When oxygen-assisted abstraction Ir(CH2CHCH2)(CO)3* + O* → Ir(CH2CHCH2)(CO)2* + CO2* on Ir(211) precovered with 7.7 O per nm² (periodic surface cell of 1.82 square nanometres) is calculated with rev-vdW-DF2 (remark: the barrier may be too high, as the path starts above the reactants' lowest state; a lower path, on which other bonds change too, may exist), the Ir-C bond length in the transition state (breaking bond) is 2.10 Å, the C-O separation at the saddle point for the nascent bond is 2.01 Å, the magnitude of the TS imaginary frequency with the slab atoms held fixed is 315 1/cm, the net atomic Bader charges summed over the adsorbate in the transition state is -0.77 e and the zero-point energy contribution to the forward activation barrier is -0.02 eV.